Computed values

orthorhombic BaRh2B2 (Fddd, no. 70)
functional: r2SCAN
modulus of rigidity (G): 59.5 GPa
E: 156 GPa
Poisson ratio: 0.31
crystal density: 7.57 g cm⁻³
hydrostatic bulk modulus: 136 GPa
elastic anisotropy index Aᵁ: 0.30

tetragonal Pd2Ge (I4/mmm, no. 139)
functional: r2SCAN
modulus of rigidity (G): 39.5 GPa
E: 109 GPa
Poisson ratio: 0.38
crystal density: 9.61 g cm⁻³
hydrostatic bulk modulus: 152 GPa
elastic anisotropy index Aᵁ: 1.3
measured: Pd2Ge (Fe2P type, P-62m): density = 10.69 g/cm³ (X-ray density)

Y4Sb3P (Cmmm)
functional: r2SCAN+rVV10
modulus of rigidity (G): 45.3 GPa
E: 112 GPa
Poisson ratio: 0.24
crystal density: 5.62 g cm⁻³
hydrostatic bulk modulus: 71.0 GPa
elastic anisotropy index Aᵁ: 0.90

Ba3As2O (Pbam)
functional: r2SCAN+rVV10
modulus of rigidity (G): 23.6 GPa
E: 59.3 GPa
Poisson ratio: 0.26
crystal density: 5.59 g cm⁻³
hydrostatic bulk modulus: 39.1 GPa
elastic anisotropy index Aᵁ: 0.37

Ti2Ni2Cu3 (C2/m)
functional: r2SCAN
modulus of rigidity (G): 61.4 GPa
E: 165 GPa
Poisson ratio: 0.34
crystal density: 7.73 g cm⁻³
hydrostatic bulk modulus: 170 GPa
elastic anisotropy index Aᵁ: 2.5

tetragonal Hf3Cu4Si6 (I4/mmm, no. 139)
functional: r2SCAN
modulus of rigidity (G): 93.8 GPa
E: 232 GPa
Poisson ratio: 0.24
crystal density: 8.38 g cm⁻³
hydrostatic bulk modulus: 146 GPa
elastic anisotropy index Aᵁ: 0.30

Co2TiGa (Fm-3m)
functional: r2SCAN
modulus of rigidity (G): 110 GPa
E: 274 GPa
Poisson ratio: 0.24
crystal density: 7.94 g cm⁻³
hydrostatic bulk modulus: 176 GPa
elastic anisotropy index Aᵁ: 0.32

hexagonal V4Al23 (P63/mmc, no. 194)
functional: r2SCAN
modulus of rigidity (G): 66.5 GPa
E: 165 GPa
Poisson ratio: 0.24
crystal density: 3.22 g cm⁻³
hydrostatic bulk modulus: 108 GPa
elastic anisotropy index Aᵁ: 0.15
measured: density = 3.134 g/cm³ (X-ray)

K4Ru2OCl10 (I4/mmm)
functional: r2SCAN+rVV10
modulus of rigidity (G): 12.0 GPa
E: 30.2 GPa
Poisson ratio: 0.26
crystal density: 2.89 g cm⁻³
hydrostatic bulk modulus: 20.7 GPa
elastic anisotropy index Aᵁ: 0.21

trigonal BaCa2Se3 (P-3m1, no. 164)
functional: r2SCAN+rVV10
modulus of rigidity (G): 30.5 GPa
E: 75.6 GPa
Poisson ratio: 0.24
crystal density: 4.34 g cm⁻³
hydrostatic bulk modulus: 48.4 GPa
elastic anisotropy index Aᵁ: 0.58

orthorhombic barium thiosilicate (Ba2SiS4) (Pnma, no. 62)
functional: r2SCAN+rVV10
modulus of rigidity (G): 18.8 GPa
E: 49.0 GPa
Poisson ratio: 0.31
crystal density: 3.94 g cm⁻³
hydrostatic bulk modulus: 41.0 GPa
elastic anisotropy index Aᵁ: 0.67
measured: density = 3.93 g/cm³ (orthorhombic, X-ray density)

orthorhombic Zr2Cu2Si3 (Cmcm, no. 63)
functional: r2SCAN
modulus of rigidity (G): 76.8 GPa
E: 197 GPa
Poisson ratio: 0.29
crystal density: 6.14 g cm⁻³
hydrostatic bulk modulus: 153 GPa
elastic anisotropy index Aᵁ: 0.58